Simulation summary

AlO2Sc3 (P6_3/mmc)
functional: GGA-PBEsol
volumetric mass density: 3.90 g cm⁻³
energy above the lowest-energy combination of other phases: 75 meV per atom
DOS at the Fermi level: 0.68 per eV per atom

Zr3O(0001) [R-3c] on AlN(11-20) [P6_3mc]
functional: r2SCAN+rVV10
remark: this method failed a lab check: work of separation
work of separation: 2.88 J/m²

ZrO2(110) [P2_1/c] with a ZrB2(0001) [P6/mmm] overlayer, fit 2
functional: r2SCAN+rVV10 with HSE06 band edges
remark: this method failed a lab check: a barrier's change between two metals on one substrate
electron barrier height: 0.615 eV
hole barrier height: 4.59 eV

NbW9(1 1 -1) surface (P-1)
functional: r²SCAN
surface formation energy: 3.76 J/m²

BNiTa(0001) surface (P-3m1)
functional: r²SCAN
E_vac − E_F: 3.82 eV

Fm-3m TaC(100) on C2/m Ni3Sn4(001), fit 3
functional: r2SCAN+rVV10
work of separation: 1.80 J/m²
shortest film–substrate distance: 1.94 Å
interfacial contact potential: -0.818 eV

LaYO3(110) [Pnma]/6H SiC(0001)A junction, fit 2
functional: r2SCAN+rVV10 with HSE06 band edges
E_v(LaYO3) - E_v(SiC): -1.96 eV
E_c(LaYO3) - E_c(SiC): 1.49 eV

tellurium(VI) oxide (R32)
functional: r2SCAN+rVV10
modulus of rigidity (G): 118 GPa
elastic modulus: 279 GPa

CdTe(110) [F-43m]/Na2Se(110) [Fm-3m] junction
functional: r2SCAN+rVV10 with HSE06 band edges
E_v(CdTe) - E_v(Na2Se): 1.16 eV
E_c(CdTe) - E_c(Na2Se): -0.493 eV

Ti3WO (Pm-3m), (310) surface
functional: r²SCAN
surface formation energy: 2.17 J/m²

Ta2C(0001) [P-3m1] on GaN(0001)B [P6_3mc], fit 3
functional: r2SCAN+rVV10
remark: this method failed a lab check: work of separation
work of separation: 4.51 J/m²

PtO2 on GaSe
functional: r2SCAN+rVV10
E_b: 15.0 meV/Å²
interlayer distance d: 3.04 Å
dipole-induced potential step at the interface: 0.165 eV

HfZrO4(001) [P2_1] [ferroelectric hafnia (100)]/RbBr(100) [Fm-3m] junction
functional: r2SCAN+rVV10 with HSE06 band edges
E_v(HfZrO4) - E_v(RbBr): -0.579 eV
E_c(HfZrO4) - E_c(RbBr): -0.220 eV

Cmcm NiB(010) on P42/mnm SnO2(110)
functional: r2SCAN+rVV10
shortest film–substrate distance: 1.45 Å
interfacial dipole shift: -0.825 eV

Fd-3m YRh2(110) on F-43m ZnS(110)
functional: r2SCAN+rVV10 with HSE06 band edges
remark: this method failed a lab check: a barrier's change between two metals on one substrate
electron barrier height: 1.60 eV
hole barrier height: 1.81 eV

BaSiO3(001) [P2_12_12_1] on MoTe2(0001) [P6_3/mmc]
functional: r2SCAN+rVV10
work of separation: 0.307 J/m²
shortest film–substrate distance: 3.20 Å
interfacial dipole shift: -0.337 eV

GaAs0.5Sb0.5/In0.125Al0.875As heterojunction on a (001) InP substrate
functional: HSE06 + SOC
E_c(In0.125Al0.875As) - E_c(GaAs0.5Sb0.5): 0.199 eV
E_v(GaAs0.5Sb0.5) - E_v(In0.125Al0.875As): 0.739 eV
theoretical band gap E_g of GaAs0.5Sb0.5: 0.741 eV
theoretical band gap E_g of In0.125Al0.875As: 1.68 eV

P43212 SiO2(001) on Cmc21 Ge2ON2(110)
functional: r2SCAN+rVV10 with HSE06 band edges
E_v(SiO2) - E_v(Ge2ON2): -0.920 eV
E_c(SiO2) - E_c(Ge2ON2): 2.21 eV

P-62m TaN(10-11) on Pnma CaZrO3(100)
functional: r2SCAN+rVV10 with HSE06 band edges
remark: this method failed a lab check: a barrier's change between two metals on one substrate
electron barrier height: 1.30 eV
hole barrier height: 4.33 eV

LaZn5(11-21) [P6/mmm] on BeS(100) [F-43m]
functional: r2SCAN+rVV10
shortest film–substrate distance: 2.34 Å
interfacial dipole shift: -0.329 eV

NaI(100) [Fm-3m] on SiC2N4(100) [Pn-3m], fit 2
functional: r2SCAN+rVV10
work of separation: 0.526 J/m²
shortest film–substrate distance: 2.28 Å
interfacial dipole shift: -2.54 eV

P63/mmc Co(0001) on Fm-3m Li2O(111)
functional: r2SCAN+rVV10 with HSE06 band edges
remark: this method failed a lab check: a barrier's change between two metals on one substrate
electron barrier height: 4.79 eV
hole barrier height: 1.88 eV

LaS(100) [Fm-3m] on V3B4(110) [Immm], fit 2
functional: r2SCAN+rVV10
work of separation: 2.19 J/m²
shortest film–substrate distance: 2.55 Å
interfacial contact potential: -2.79 eV

TaC(100) [Fm-3m] on PtSe2(0001) [P-3m1]
functional: r2SCAN+rVV10
work of separation: 1.04 J/m²
shortest film–substrate distance: 2.75 Å
interfacial contact potential: -1.27 eV